Simulation summary

Al1 Ga1 Ni4 Re2 (C2/m), (100) surface plane, t<sub>film</sub> = 10.6 Å by DFT (PBEsol) -> surface energy per unit area 2.5 J m-2
Hf1 O4 V1 (I4<sub>1</sub>md), (110) surface plane, t<sub>film</sub> = 4.7 Å by MACE-MPA-0 (machine-learned potential) -> surface energy per unit area 0.8 J m-2
C2 Pb1 Si1 (R3m), (11-20) surface plane, t<sub>film</sub> = 5.1 Å by PET-MAD-S 1.6 (machine-learned potential) -> surface energy per unit area 0.9 J m-2
Ge1 Mo1 Si1 (I4mm), (110) surface plane, t<sub>film</sub> = 9.2 Å by DFT (PBEsol) -> surface energy per unit area 2.2 J m-2
AlB2-type scandium diboride, (10-11) surface plane, t<sub>film</sub> = 10.7 Å by DFT-LDA (remark: doubtful: it includes the strain energy of another functional's geometry) -> surface energy per unit area 2.8 J m-2
Ni3Sn2Bi2 (C2/m), (001) surface, 5.2 Å film by PET-OMat-S (machine-learned potential) -> surface energy per unit area 0.3 J m-2
ordered Ta<sub>0.5</sub>Nb<sub>0.5</sub>N (Imm2), (100) surface plane, t<sub>film</sub> = 5.9 Å by DFT (PBE) -> surface energy per unit area 2.9 J m-2
half-Heusler VFeSb, (110) surface plane, t<sub>film</sub> = 4.1 Å by DFT-LDA (remark: doubtful: it includes the strain energy of another functional's geometry) -> surface energy per unit area 2.1 J m-2
palladium (Fm-3m), (111) surface plane, t<sub>film</sub> = 17.9 Å by LDA (VWN) (remark: doubtful: it includes the strain energy of another functional's geometry) -> surface energy per unit area 1.9 J m-2; vs experiment: Pd (fcc, Fm-3m): mean surface energy = 2.1 J/m²
Au1 Ni2 Sn1 (Fm-3m), (110) surface plane, t<sub>film</sub> = 8.8 Å by SevenNet-0 (machine-learned potential) -> surface energy per unit area 0.9 J m-2
Cu1 Pt1 (P4/mmm), (110) surface plane, t<sub>film</sub> = 3.9 Å by MEAM (force field) -> surface energy per unit area 2.0 J m-2
ε-Ag<sub>3</sub>Sn (Pmmn), (100) surface plane, t<sub>film</sub> = 7.2 Å by r2SCAN meta-GGA -> surface energy per unit area 0.7 J m-2
sodium tetrathiostannate (P-42<sub>1</sub>c), (001) surface plane, t<sub>film</sub> = 10.4 Å by PET-OMat-S (machine-learned potential) -> surface energy per unit area 0.3 J m-2
magnesium zirconate (R3c), (11-20) surface plane, t<sub>film</sub> = 10.7 Å by DFT (PBEsol) (remark: doubtful: it includes the strain energy of another functional's geometry) -> surface energy per unit area 1.7 J m-2
Mg1 O3 Zn2 (Immm), (001) surface plane, t<sub>film</sub> = 13.5 Å by DFT (PBEsol) -> surface energy per unit area 1.8 J m-2
Ni1 Si2 Ti1 (Pmn2<sub>1</sub>), (100) surface plane, t<sub>film</sub> = 5.7 Å by DFT (PBE) -> surface energy per unit area 1.4 J m-2